{"formula": "InGaZnO₄", "sg": "P2/m", "case": "v_O–N_O pair, ordered cation sublattice, sites O(2 Ga + 2 Zn, d̄ = 2.03 Å) and O(3 In + 1 Zn, d̄ = 2.12 Å), M = 1 μB at q = +2 and 0 μB at q = +1, metastable state for q = +1", "xc": "HSE06", "remark": "the pair isn't bound at some charges", "mass-weighted displacement ΔQ between the charge states (+2/+1) [amu^½ Å]": 4.36, "largest displacement of an atom between the charge states (+2/+1) [Å]": 0.27}